First-principles data

At the r²SCAN+U level, La1 Mn2 Na1 O6 (Pmma, no. 51) shows a theoretical direct gap E_g^dir of 1.25 eV.

According to r²SCAN, Ca2 Ge2 O8 (P1, no. 1) has a theoretical direct gap E_g^dir of 1.13 eV.

At the r²SCAN+rVV10 level, Sc2Te2Se (C2/m) shows a theoretical direct gap E_g^dir of 0.31 eV.

According to r²SCAN+rVV10, Mg2 O4 S2 (P21/c, no. 14) has a theoretical direct gap E_g^dir of 3.85 eV.

According to HSEsol, Ag1 Cs2 Nb1 Se4 (Fddd, no. 70) has a theoretical direct gap E_g^dir of 2.47 eV, a theoretical E_g^SOC of 2.24 eV, a ρ_calc of 4.75 g/cc and an energy relative to the most stable decomposition products of 14 meV per atom.

According to r²SCAN, Li3 Nb1 O3 (Pmn21, no. 31) has a theoretical direct gap E_g^dir of 1.57 eV.

According to HSE06, Ca2MgZnAs2I2 (P3m1) has a theoretical direct gap E_g^dir of 1.96 eV and a ρ_calc of 3.95 g/cc.

At the r²SCAN+rVV10 level, Hg1 O3 Zn2 (P21, no. 4) shows a theoretical direct gap E_g^dir of 0.90 eV.

At the HSE06 level, ZrNiSi (F-43m) shows a theoretical direct gap E_g^dir of 1.37 eV.

According to HSE06, Mg3 Mo1 N4 (C2/m, no. 12) has a theoretical direct gap E_g^dir of 2.94 eV.

At the HSE06 level, H6 Ir1 Mg1 Na1 (P-43m, no. 215) shows a theoretical direct gap E_g^dir of 5.04 eV and a theoretical E_g^SOC of 4.65 eV.

At the r²SCAN+rVV10 level, PtIn2GeS5 (P-1) shows a theoretical direct gap E_g^dir of 0.95 eV.

According to HSE06, B5 N3 O3 (Ama2, no. 40) has a theoretical direct gap E_g^dir of 6.10 eV.

According to r²SCAN+U, YPtGaO5 (Pbam) has a theoretical direct gap E_g^dir of 2.24 eV.

According to r²SCAN+rVV10, Ti2SnO6 (Pca21) has a theoretical direct gap E_g^dir of 2.90 eV.

At the HSE06 level, Li1 S1 Te1 Y1 (R3m, no. 160) shows a theoretical direct gap E_g^dir of 2.91 eV and a theoretical E_g^SOC of 1.44 eV.